According to DFT-HSE06, Pt6AuAs (#225) (remark: without LO-TO splitting) has an ω_max(Γ) of 193 cm⁻¹.

At the PET-OMat-S (machine-learned potential) level, CaZn2GaSi (#107) shows a lowest Γ-point phonon frequency excluding acoustic modes (imaginary reported as negative) of 78.45 cm⁻¹.

At the PET-OMat-S (machine-learned potential) level, CuIn5S4Se4 (#111) shows a stiffness matrix element C44 of 21.25 GPa, a Poisson's ratio (Voigt–Reuss–Hill average) of 0.265, a polycrystalline longitudinal sound velocity of 3.235 km/s, a v_t (polycrystal) of 1.829 km/s and a θ_D from the mean sound velocity of 200.4 K.

According to DFT-PBEsol, Zr2TiN (#71) has a lowest Γ-point phonon frequency excluding acoustic modes (imaginary reported as negative) of 170.0 cm⁻¹, an EPC constant λ of 0.385 and an electron MFP at 300 K of 4.602 nm.

According to PET-MAD-S 1.6 (machine-learned potential), HfPtSi (#216) has a lowest Γ-point phonon frequency excluding acoustic modes (imaginary reported as negative) of 183.5 cm⁻¹.

According to DFT-PBEsol, LaTi2Ga4 (#139) has a lowest Γ-point phonon frequency excluding acoustic modes (imaginary reported as negative) of 102.8 cm⁻¹.

At the r2SCAN+rVV10 level, PbZn3SeTe3 (#25) shows an enthalpy of formation of -0.45 eV/atom.

According to HSE06+D3(BJ), NbBSe (#166) has a cell volume per atom of 14.1 A^3/atom.

At the DFT-HSE06 level, Pd4S (#114) (ε_[110] = +2%, uniaxial) shows a calculated E_g of 0.00 eV.

At the r2SCAN+rVV10 level, Co2PdPt5 (#139) (ε_[001] = +2.4%, uniaxial) shows a calculated E_g of 0.00 eV.

At the DFT-HSE06 level, LiS (#2) shows a calculated min. direct gap of 3.144 eV.

According to SOGGA, SnPAsO6 (P312) has a bulk modulus B of 140 GPa.